Calculated properties

Formula  Symmetry  System  Theory  Remark  Result
the reactant complex of the gas-phase abstraction W((CH3)3CN)2(N(CH3)2)2 + H → W((CH3)3CN)2(CH3NCH2)(N(CH3)2) + H2  -  doublet  ωB97X-D3(BJ)  -  S_rel (298 K, 1 bar, separated reactants as zero) -104.0 J/(mol K); r(W–H) for the extra bond linking the two reactants 1.77 Å; Mayer bond order of the additional W–H bond between the two reactants 0.90; Hirshfeld group charge Q of the atoms originating from the first reactant 0.11 e; integrated spin density on the atoms of reactant 1 0.94
α-cristobalite SiO2(101) with 4.9 single silanols per nm²  -  band of the Si-O stretch of OH bonded to Hf and Si (one mode per cell) at the reacting site before the step O-HfCl2(OH)* + H2O → O-HfCl(OH)2* + HCl (earlier: HfCl4 binds at O-H and loses Cl as HCl, then H2O replaces the grafted group's Cl with OH, releasing HCl), 1.6 nm² cell  rev-vdW-DF2  such values missed their lab check in r2SCAN+rVV10  harmonic frequency 812 cm-1
short-circuited metal-ferroelectric-metal capacitor with (001)-oriented Pca21 Hf0.5Zr0.5O2 and RuAl(110) electrodes  -  thickness 8 cation planes, ordered alloy, CsCl-structured RuAl at the film's in-plane lattice, abrupt single-domain model, polarization from the cubic fluorite reference, 1/2 H per outermost cation added at the top interface, P pointing up, toward the top interface  PBEsol on r2SCAN+rVV10 geometries  the same calculation in HSE06 missed its lab check  electron injection barrier at the electrode from which the polarization points away 1.40 eV; conduction-band offset from the electrode Fermi level (P toward the interface) 1.67 eV; φBp at the interface where P points from the electrode into the film 2.65 eV; hole injection barrier at the electrode to which the polarization points 2.38 eV
cubic ordered ZnSe0.25S0.75  No. 215  C in an interstitial position, ordered alloy, at the chemical-potential limit that minimizes the defect formation energy, μ_C = 0 eV referenced to the element  r2SCAN with HSE06 band edges  a lower state may be missing; an unsure finite-size correction; not checked against measurements  E_form at the VBM (q = +4) 3.61 eV
free-standing 1H-WS2 monolayer with one top-face S monovacancy and a single C atom on the sheet  -  -  RPBE-D3(0) on r2SCAN+rVV10 geometries  barely checked against measurements  ΔE vs a pristine-sheet adatom (deepest site) -4.94 eV
transition state of the gas-phase protolysis Sc(Me-amd)Cp2 + HCOOH → Sc(Me-amd)(HCOO)Cp + CpH  -  singlet path; Me-amd: N,N'-dimethylacetamidinate  ωB97X-D3(BJ)  -  d(Sc–C) of the breaking bond 2.47 Å; Sc–C Mayer BO (bond being broken) 0.66; d(H–O) of the breaking bond 1.24 Å; H–O Mayer BO (bond being broken) 0.45; Sc-O distance (forming bond) 2.11 Å; Mayer bond order of the forming Sc-O bond 0.39
β-Si3N4(10-10) slab capped with 4.5 NH2/nm² and 4.5 NH/nm²  -  etch step (*N)2SiF2 + HF(g) + H2O(g) → (*N)SiF3 + *NH + H2O(g) (HF breaking the Si-N back bond, with H2O as the proton's relay; once the site has reacted with 1 HF), simulation cell of 1.32 nm²  r2SCAN+rVV10  this method missed its lab check on barriers; a lower path may exist  forward barrier from the adsorbed state 2.15 eV; transition-state energy relative to the separated reactants 0.60 eV; backward barrier from the surface-bound products 2.36 eV
amorphous InGaZnO4 surface model (OH coverage = 6.9 nm⁻²)  -  band of the Al-O stretch of O bonded to Al, Ga and In (mixed with the In-O stretch of O bonded to Al, Ga and In; the lower in wavenumber of 2 such; one mode per cell) at the reacting site after the step O-H* + O-AlMe2* → (O)2AlMe* + CH4 (earlier: AlMe3 monomer binds at O-H and loses Me as CH4), in-plane cell area of 1.2 nm²  PBEsol  not checked against measurements; one small patch, and a learned potential made the glass; another conformer than in r2SCAN+rVV10; the product may have lower forms; rough, from few k-points  infrared band strength per cell, summed over the two in-plane axes 220 km/mol
CHC(ads) → C2(ads) + H(ads) on Al-terminated NiAl(100)  -  -  optB88-vdW//rev-vdW-DF2  the same calculation in rev-vdW-DF2 missed its lab check  forward activation barrier from the adsorbed reactant 1.17 eV
(0001) face of hexagonal-phase La2O3 after hydroxylation, with OH at an areal density of 10.0 nm⁻²  -  Cl atom (bonded to 3 La of the surface) of reacted Cl2 (split into 2 × Cl (on La)), at a coverage of 0.83/nm²  r2SCAN+rVV10  one of several forms of this termination; the surface is metastable, as it has a lower form; other products may be lower  shortest Cl(adsorbate)–La(surface) bond length 3.00 Å; longest adsorbate–surface Cl–La bond 3.14 Å; Δz above the uppermost heavy atom of the adsorbate-free surface 0.4 Å
decomposition of surface-bound HCOOH to surface-bound HCOO and H on Rh(111) with 3.0 coadsorbed PF3 per nm²  -  in-plane cell area 1.01 nm²  optB88-vdW//rev-vdW-DF2  the same calculation in rev-vdW-DF2 missed its lab check on clean surfaces' barriers  forward activation barrier from the adsorbed reactant 0.46 eV; reverse reaction barrier with respect to separately adsorbed products 1.03 eV
thermal Ru ALD on Ru(10-11) using a Ru(EtCp)2/O3/H2 pulse sequence  -  doses: 10 Pa for 2 s then 100 Pa for 10 s then 100 Pa for 10 s, with 5 s purges  a mean-field microkinetic model on optB88-vdW//rev-vdW-DF2 (worse than guessing on published processes)  this model missed its lab check; the model has no sink for the precursor's carbon, so any that stays limits growth; saturation is unsure, as dense layers rebuild the surface; self-limited growth  net areal density of Ru atoms added per cycle at 200 °C 0.53 atoms/nm²; net areal density of Ru atoms added per cycle at 300 °C 1.2 atoms/nm²; net areal density of Ru atoms added per cycle at 400 °C 0.98 atoms/nm²